Computed values

At the PBEsol level, Sc4AsPSe2 (P2/m) shows an electronic density of states near the Fermi level (within about 0.4 eV) of 0.391 states/eV per atom and a mixing energy relative to Sc2AsSe and Sc2PSe in the R-3m structure of 2.276 meV/atom.
According to HSE12, Hg substituting for Au in AuAg3 (Pnma) (1 in 8) has an electronic density of states near the Fermi level (within about 0.4 eV) of 0.216 states/eV per atom.
According to PBEsol, chlorine replacing tellurium (site 2 of 2) in Sn2AsTe (No. 164) (1 out of 9) has an electronic density of states near the Fermi level (within about 0.4 eV) of 0.428 states/eV per atom.
At the HSE12s level, a neutral vacant titanium site (site 2 of 2) in Ti3TaNb2Ru6 (No. 164) (36-atom supercell) shows an electronic density of states near the Fermi level (within about 0.4 eV) of 0.375 states/eV per atom.